First-principles data

ScPtGa (P63/mmc), on the lattice of TiPtGa / HSE06 / calculated energy gap 0.0 eV
Mo2RuNi (P4/mmm) / r2SCAN / crystal density 10.65 g/cm3 / average nearest-neighbor distance 2.680 Å / a 3.790 Å / length of lattice vector c 3.818 Å / average distance from the Mo site to its 12 nearest neighbors 2.686 Å
BeSe (P42/mnm) / PET-OMAD-S (machine-learned potential) / c44 44.31 GPa / polycrystalline Poisson's ratio ν (Hill average) 0.273 / longitudinal acoustic velocity (polycrystalline average) 5.527 km s⁻¹ / polycrystalline transverse sound velocity 3.089 km s⁻¹ / elastic-constant Debye temperature TD 392.8 K
double perovskite Sr2AlTaO6, uniaxial [001] strain of -2.4% / HSE06 / crystal density 6.832 g/cm3 / average nearest-neighbor distance 2.069 Å / minimum first-shell distance around Al 1.848 Å / maximum first-shell bond length around aluminum 1.935 Å / mean strain normal to the load axis 0.692 %